r²SCAN+rVV10//rev-vdW-DF2 run on the reaction Ru(tmm)(CO)* → Ru(CO)* + tmm* on Ru(0001), tmm: trimethylenemethane (remark: the same calculation in rev-vdW-DF2 missed its lab check; close to its periodic image, so may depend on the cell's size) finished: activation barrier from the adsorbed reactant = 0.81 eV
PBEsol on rescaled r²SCAN geometries run on one oxygen atom introduced into the amorphous Ti37Al27C36 structure, mean over cells, without zero-point energy (remark: not checked against measurements; the glass itself settled at a site, which makes this unsure; a site's energy may be too low, if the glass itself settled; a most stable site has a host atom moved to another place, and a lower one may have been missed; a learned potential made the glass) finished: solution energy at the most stable site (per atom, from triplet O2 gas) = -4.43 eV
ωB97M-V//ωB97X-D3(BJ) run on breakup of the free negative ion SnHI2⁻ into SnHI⁻ and I fragments (remark: not checked against measurements) finished: dissociation energy at 0 K = 3.05 eV
harmonic transition-state theory on r²SCAN+rVV10//rev-vdW-DF2 run on the reaction MoO2Br* → MoOBr* + O* on Si-terminated hexagonal MoSi2(10-11) (remark: the same calculation in rev-vdW-DF2 missed its lab check on barriers; no saddle, as the path falls straight to the products) finished: log10 of the forward rate constant in s⁻¹ (200 °C) = 2.5, log10 of the forward rate constant in s⁻¹ (300 °C) = 4.3, log10 of the forward rate constant in s⁻¹ (400 °C) = 5.5, log10 of the backward rate constant in s⁻¹ (300 °C, per site at unit coverages) = 4.4
r2SCAN meta-GGA run on amorphous In-Ga-Zn oxide (In:Ga:Zn = 3:1:2), In atom (with a share of the trapped electrons; neighbours O at 2.13, 2.13, 2.22, 2.52 and 2.63 Å; nearest metal In at 3.15 Å; 1.77 Å from the defect) at an O vacancy (charge 0; the missing O was bonded to 3 In; nearest metals In at 1.8 Å, In at 1.8 Å, In at 2.1 Å, Ga at 3.6 Å and Zn at 3.7 Å) (remark: a learned potential made the glass) finished: gain of s electrons in the atom's sphere (relative to the same atom without the defect) = 0.09
r²SCAN with HSE06 band edges run on HfO2 in Pca21, interstitial Ag (remark: a lower state may be missing; the carriers may be the host's own) finished: zero phonon line (hole capture at charge -1) = 4.12 eV, relaxation energy (hole capture at charge -1) = 0.99 eV, mean phonon energy (hole capture at charge -1) = 57 meV, lower bound on the Huang Rhys factor (hole capture at charge -1) = 17.5, classical barrier to nonradiative capture (hole capture at charge -1) = 2.46 eV, emission width at 300 K (hole capture at charge -1) = 0.63 eV
ωB97X-D3(BJ) run on gaseous SeBr2⁻, doublet, anion of: selenium dibromide finished: harmonic wavenumber (mode 1 of 3 in ascending order) = 57 cm-1, harmonic wavenumber (mode 2 of 3 in ascending order) = 158 cm-1, harmonic wavenumber (mode 3 of 3 in ascending order) = 186 cm-1
PBEsol ΔSCF on r²SCAN+rVV10 geometries run on α-cristobalite SiO2(101) with 4.9 single silanols per nm², O atom (in Cl2HMoO2; bonded to Mo) of the adsorbed product of the step O-MoOCl3* + H2O → O-MoOCl2(OH)* + HCl (earlier: MoOCl4 binds at O-H and loses Cl as HCl), coverage 0.61 per nm² (remark: not checked against measurements; the product may have lower forms) finished: core-level O 1s binding-energy shift (relative to O bonded to Mo in gaseous MoOCl4) = -1.48 eV
r²SCAN on HSE06 geometries run on sinoite (Si2N2O), oxygen-hydrogen pair (O_{N}–H_{i}), charge -1, spin 1/2, about C1 symmetry, nucleus: Si with 1 H at 1.47 Å, 1 O at 1.66 Å, 2 N at 1.80 to 1.81 Å and 1 Si at 2.48 Å, 2.48 Å from the atom with the most spin (remark: this charge is never the stable one; the isotropic part lacks core polarization) finished: isotropic ²⁹Si hyperfine coupling a = -6.63 MHz, axial ²⁹Si hyperfine coupling b (A∥ = a + 2b) = -15.8 MHz
ωB97M-V/SMD//B3LYP-D4 run on third transition state in the aqueous cleavage of the Si-O bond of Si(CH2Cl)(OH)2-OSiH3 (a cluster model of a low-k film or a silane's monolayer) by HF with H3O⁺, 3 further explicit waters, etchant at 1 mol/L, its parts already together, associative path; at this point: H transfer finished: Si-O Wiberg bond order (bond to the leaving group) = 0.37, intrinsic atomic orbital charge on the central Si = 1.84 e, intrinsic atomic orbital charge on the leaving O = -0.85 e
r²SCAN+rVV10//rev-vdW-DF2 run on reaction CuCl* + Al* → AlCl* + Cu* on Al-terminated θ-CuAl2(001) precovered with 15.7 Al per nm², 1.46 nm² cell (remark: the same calculation in rev-vdW-DF2 missed its lab check on clean surfaces' barriers; the surface itself rearranges; the clean surface's value is doubtful; the barrier may be too low, as DFT didn't follow the whole path; only an estimate, as no saddle converged) finished: energy of the transition state less that on the clean surface, both relative to the gas = -0.53 eV
r²SCAN-D4//ωB97X-D3(BJ) run on gas-phase dissociation Si(vinyl)Cl3 → SiCl3 + C2H3 (remark: not checked against measurements) finished: bond dissociation energy at 0 K = 3.94 eV